Q: What does DD-RSH-CAM give for a K interstitial defect (K$_{i}$) in cubic ceric oxide?
A: The d$_{min}$(K–O), q = +1 is 2.45 Å and the d$_{min}$(K–O), q = 0 is 2.46 Å.

Task: estimate the DD-RSH-CAM result for a K dopant on a Be site (KBe) in wurtzite beryllium monoxide.
Answer: d$_{min}$(K–O), q = -1 2.16 Å and K displacement from the ideal lattice site, charge state -1 0.09 Å

Task: estimate the HSE06 result for a K dopant on a Sn site (KSn) in dizinc stannate (Zn$_2$SnO$_4$) (P4$_1$22) (remark: this charge state isn't settled).
Answer: d$_{min}$(K–O), q = -3 2.40 Å and K displacement from the ideal lattice site, charge state -3 0.16 Å

Q: What does HSE06 give for K on La's site in hexagonal La2O3 (P-3m1) (remark: this charge state isn't settled)?
A: The d$_{min}$(K–O), q = -2 is 2.56 Å and the K displacement from the ideal lattice site, charge state -2 is 0.07 Å.